RPBE//r2SCAN+rVV10 predicts that the etch step (*N)2SiF2 + CF4(g) → (*N)SiF3 + *N(CF3) (CF4 breaking the Si-N back bond; once the site has reacted with 1 HF) on amorphous Si3N4 with 4.3 F and 4.3 NH per nm² (at the Si that starts bonded to F at 1.58, F at 1.58, N at 1.72 and N at 1.74 Å, whose 1.72 Å bond breaks, 1.16 nm² cell) (remark: r2SCAN+rVV10 missed its lab check on barriers; its edge-sharing tetrahedra may be unusually reactive; one patch of a glass that a learned potential made; one site of one small amorphous model; the surface is metastable, as it has a lower form) has an energy barrier from the adsorbed reactants to the transition state of 3.75 eV, a ΔETS vs. isolated reactants of 3.90 eV, a reverse activation energy of 3.97 eV and an effective barrier (largest energy rise from an earlier to a later state along the pathway) of 3.90 eV.
RPBE//r2SCAN+rVV10 predicts that the reaction C5H13O2Si* → C3H7* + C2H6O2Si* at a full inhibitor layer of trimethoxy(propyl)silane (bound by Si(nPr)(OMe)3 → SiC5H13O2* + CH2O* + ½ H2; 2.0 per nm²) on Mo(110) (clean surface) (1.54 nm² surface unit cell) (remark: r2SCAN+rVV10 missed its lab check on layers' densities and losses; a higher saddle may lie on the way) has an Ea of 1.05 eV.
ωB97M-V//r2SCAN+rVV10 with a CCSD(T) cluster correction predicts that the reaction NH2* → NH* + H* (decomposition of an adsorbed fragment; the group's H moves to a surface Si atom that is two bonds from its site) at two neighbouring top atoms (Si-NH2 and bare Si) on otherwise H-covered 4H-SiC(0001) (0.98 nm² cell) (remark: r2SCAN+rVV10 missed its lab check on barriers) has an Ea of 1.96 eV and a reverse activation energy of 0.90 eV.
r2SCAN+rVV10 gives the reaction O-H* + AlEt3 → O-AlEt2* + C2H6 (first ligand exchange) on hydroxylated monoclinic ZrO2(001) surface with a bridging OH density of 7.5 nm⁻² (surface cell area 1.07 nm²) (remark: this method missed its lab check on barriers) an activation barrier from the adsorbed state of 0.29 eV, an energy of the transition state above the separated reactants of -1.63 eV, a reverse barrier from the adsorbed products of 1.20 eV and an effective energy barrier including the desorption step (largest climb from any state to any later state) of 0.34 eV.